According to hybrid DFT (HSE06), LaSc2O4 [Cmcm] has a computed band gap of 0.00 eV.
At the PBE0 level, K2Cd2STeSe [#8] (under biaxial strain of +0.75% in the (001) plane) shows a computed band gap of 2.84 eV.
At the SG4 level, Ag5In2 [P-1] (on the lattice of Ag5Al2) shows a computed band gap of 0.00 eV.
At the HSEsol level, Ag2FeSnS4 [#42] (under biaxial strain of -1% in the (001) plane) shows a computed band gap of 1.38 eV.
At the DFT (r2SCAN) level, TaNb3As2P2 [#5] shows a computed band gap of 0.00 eV.
According to PBEsol0, Li2CuBiS4 [#121] has a computed band gap of 1.15 eV.
At the B3PW91 level, Mg4CoSTe4 [#82] shows a computed band gap of 2.74 eV.
According to hybrid DFT (HSE06), SrTa4O11 [#182] (at 16 GPa) has a computed band gap of 5.37 eV.
At the HSEsol level, Mg2Ti2Ir2InAl [P-4m2] (+0.5% biaxial strain in the (001) plane) shows a computed band gap of 1.25 eV.
At the HSE12s level, InGa3Al4N2P6 [#8] shows a computed band gap of 0.00 eV.
According to hybrid DFT (HSE06), cobalt(III) chloride [#148] has a computed band gap of 3.16 eV.
At the DFT (LDA) level, Mg8Al [I4/mmm] shows a computed band gap of 0.00 eV.
According to hybrid DFT (HSE06), Ti2FePd9 [P4/mmm] (+3% shear strain between [001] and [100]) (remark: doubtful: the cell isn't fully relaxed) has a computed band gap of 0.00 eV.
According to M05, Na2InBiCl6 [#146] (using the Na2InBiBr6 cell parameters) has a computed band gap of 4.82 eV.
According to evGW0@r2SCAN, lanthanum disilicate [#12] has a computed band gap of 7.46 eV.
As measured, unstrained GeO2 (rutile, P42/mnm) has a band gap of 4.68 eV. According to GW (G0W0 from PBEsol), cristobalite-type germania [#92] (-2.4% [110] uniaxial strain) has a computed band gap of 5.99 eV.